Computed values

L12 TaRh3, tin substitutional on rhodium, 1/24 substitution by PBEsol => ΔE_sub 0.5 eV
rock-salt InTe, iodine substitutional on tellurium, 1/16 substitution by PBEsol (remark: doubtful) => ΔE_sub 0.0 eV
HgCdSTe (R3m), phosphorus substitutional on sulfur, 1/7 substitution by PBEsol+D3(BJ) (remark: doubtful: it includes the strain energy of another functional's geometry) => ΔE_sub 1.5 eV
InGaAlN3 (Cc), cadmium substitutional on indium, 1/6 substitution by HSE06 (remark: doubtful: it includes the strain energy of another functional's geometry) => ΔE_sub 2.9 eV
Mg6S5Se (C2/m), arsenic substitutional on selenium, 1/6 substitution by r2SCAN+D4 (remark: doubtful: it includes the strain energy of another functional's geometry) => ΔE_sub 3.1 eV
TaMo3CN3 (P3m1), chlorine substitutional on carbon, 1/4 substitution by rMS-RPBEl (remark: doubtful: it includes the strain energy of another functional's geometry) => ΔE_sub 4.1 eV
ScO2 (C2/m), phosphorus substitutional on oxygen (next to 4 Sc), 1/16 substitution by LDA (remark: doubtful: it includes the strain energy of another functional's geometry) => ΔE_sub 5.6 eV
TaNb2Mo3 (P4/mmm), vanadium substitutional on niobium, 1/8 substitution by GAM (remark: doubtful: it includes the strain energy of another functional's geometry) => ΔE_sub 0.3 eV
half-Heusler TiNiSb, cobalt substitutional on nickel, 1/8 substitution by LDA (remark: doubtful: it includes the strain energy of another functional's geometry) => ΔE_sub -0.6 eV
cubic perovskite BaNbO3 (Pm-3m), N substituting for O, 1 in 24 by PBEsol (remark: doubtful) => ΔE_sub 2.4 eV
Pt3Cu2 (P-3m1), Zn substituting for Cu, 1 in 14 by PBEsol => ΔE_sub -0.9 eV
CdIn2Se4 (I41/amd), Zn substituting for In, 1 in 8 by r2SCAN+rVV10 => ΔE_sub 1.4 eV
eldfellite (NaFeS2O8), manganese substitutional on iron, 1/4 substitution by PBEsol (remark: not the ground state) => ΔE_sub -0.9 eV
La3Cu2Al3 (P21/m), Pb substituting for Al (9-fold site), 1 in 12 by PBEsol => ΔE_sub -0.3 eV
AuAgIn4 (P4/mmm), lithium substitutional on silver, 1/4 substitution by HSE06 => ΔE_sub -0.1 eV
delta-AuSn (P63/mmc), Y substituting for Au, 1 in 16 by BEEF-vdW (remark: doubtful: it includes the strain energy of another functional's geometry) => ΔE_sub -0.3 eV
Heusler Co2FeSi, ruthenium substitutional on cobalt, 1/16 substitution by HSE06 (remark: doubtful: it includes the strain energy of another functional's geometry) => ΔE_sub -0.2 eV
Cu3NiTe4 (P-43m), phosphorus substitutional on tellurium, 1/16 substitution by PBEsol => ΔE_sub 0.2 eV
Pb7S5Se2 (C2/m), tin substitutional on lead (site 1 of 4), 1/21 substitution by SG4 (remark: doubtful: it includes the strain energy of another functional's geometry) => ΔE_sub 0.2 eV
TiNbCo6 (P-6m2), tungsten substitutional on niobium, 1/6 substitution by MACE-MPA-0 (machine-learned potential) => ΔE_sub 0.0 eV
zircon-type GdVO4, strontium substitutional on gadolinium, 1/6 substitution by r2SCAN => ΔE_sub 4.6 eV
A15 Mo3Ir, zinc substitutional on molybdenum, 1/24 substitution by PBEsol => ΔE_sub 0.5 eV
BaMoO4 (C2/c), arsenic substitutional on molybdenum, 1/4 substitution by rMS-RPBEl (remark: doubtful: it includes the strain energy of another functional's geometry) => ΔE_sub 5.1 eV
MAX-phase Ti2AlN, phosphorus substitutional on nitrogen, 1/8 substitution by PBEsol => ΔE_sub 3.5 eV
SiSn (Cm), Sb substituting for Sn (site 5 of 5), 1 in 15 by PBEsol (remark: doubtful) => ΔE_sub 0.7 eV
SrCaNb2O6 (I-42m), magnesium substitutional on calcium, 1/4 substitution by PBEsol => ΔE_sub 2.3 eV
ordered Sn0.375Ge0.3125Si0.3125 (P3m1), gallium substitutional on germanium (site 3 of 5), 1/15 substitution by r2SCAN+D3(BJ)-ATM => ΔE_sub 0.1 eV
Hf5Sn4 (P63/mcm), Sb substituting for Sn (8-fold site), 1 in 16 by r2SCAN => ΔE_sub -0.4 eV
cubic CaSiO3 perovskite (Pm-3m), Gd substituting for Ca, 1 in 8 by PBEsol => ΔE_sub 1.5 eV
Ti3AuH3 (Pm-3n), gallium substitutional on gold, 1/4 substitution by PET-MAD-S 1.6 (machine-learned potential) => ΔE_sub 0.0 eV
Cu2CdSiS3Te (Cm), phosphorus substitutional on sulfur (site 1 of 2), 1/12 substitution by HSE06 => ΔE_sub 1.7 eV
InAl4PAs4 (R3m), selenium substitutional on arsenic (site 3 of 4), 1/16 substitution by PET-OMat-S (machine-learned potential) => ΔE_sub -0.2 eV